Simulation summary

RPBE//rev-vdW-DF2 gives the reaction CH3CH(CH3)CH3* → CH3C(CH3)CH3* + H* on Ru(10-11) (remark: the reactant is unbound in this method, so this means little) an activation energy (Ea) relative to the adsorbed reactant state of 1.02 eV.
rev-vdW-DF2 gives cleavage of hydrogen from surface-bound Si₃H₈, with SiH₃SiHSiH₃ and H both staying adsorbed, on tetragonal WSi₂(112) terminated by silicon (remark: this method missed its lab check) an activation energy (Ea) relative to the adsorbed reactant state of 0.31 eV and an Ea,app (from the gas-phase reactant) of -0.23 eV.
RPBE//rev-vdW-DF2 predicts that the reaction TaCp2* → Ta(Cp)* + (Cp)* on Si-terminated TaSi2(10-12) (remark: the surface itself rearranges; the barrier may be far too high, as the path may not begin at the reactant's lowest pose) has an activation energy (Ea) relative to the adsorbed reactant state of 0.49 eV.
optB88-vdW//rev-vdW-DF2 predicts that the WH(a) → W(a) + H(a) dissociation step on the W(110) facet (remark: the same calculation in rev-vdW-DF2 missed its lab check) has an activation energy (Ea) relative to the adsorbed reactant state of 0.17 eV.
r2SCAN+rVV10//rev-vdW-DF2 predicts that the reaction Ir(CH2CHCH2)(CH2CHCH)* → Ir(CH2CHCH2)* + CH2CHCH* on Ir(211) (remark: the same calculation in rev-vdW-DF2 missed its lab check) has an activation energy (Ea) relative to the adsorbed reactant state of 0.56 eV.
optB88-vdW//rev-vdW-DF2 gives H atom transfer from adsorbed C₂H₆ to the Al-terminated Al₃Ti(110) surface, leaving C₂H₅* (remark: the same calculation in rev-vdW-DF2 missed its lab check) an activation energy (Ea) relative to the adsorbed reactant state of 1.65 eV and an Ea,app (from the gas-phase reactant) of 1.40 eV.
r2SCAN+rVV10//rev-vdW-DF2 gives the surface reaction CH₃C(CH₃)NC(CH₃)NC(CH₂)CH₂_ads → CH₃C(CH₂)NC(CH₃)NC(CH₂)CH₂_ads + H_ads on single-crystal Cu(111) (remark: the same calculation in rev-vdW-DF2 missed its lab check) an activation energy (Ea) relative to the adsorbed reactant state of 0.59 eV.
rev-vdW-DF2 predicts that the reaction Ni(tmeda)* → Ni* + tmeda* on Ni/Si-terminated NiSi(111) (tmeda: tetramethylethylenediamine) (remark: this method missed its lab check) has an activation energy (Ea) relative to the adsorbed reactant state of 0.95 eV.